DFT results

formula & symmetry & theory & remark & result \\
\hline
DyTaO₄ & C2/c, #15 & r²SCAN shifted to the HSE06 gap & 4f levels left out & photon energy at which the direct absorption coefficient reaches 1 μm⁻¹ 6.02 eV; calculated blueshift of the absorption onset from the bandgap 0.28 eV; photon energy at which the direct absorption coefficient reaches 10 μm⁻¹ 6.27 eV; direct absorption coefficient at 589 nm 0.00 per μm; ideal solar cell efficiency for a 0.5 μm thick absorber with direct absorption only 0.0 % \\
Ba2Pd5Pt5 & Pmmm & r2SCAN & - & reflectance (λ = 450 nm) 60 %; reflectance (λ = 550 nm) 59 %; reflectance (λ = 633 nm) 60 %; reflectance (λ = 650 nm) 61 % \\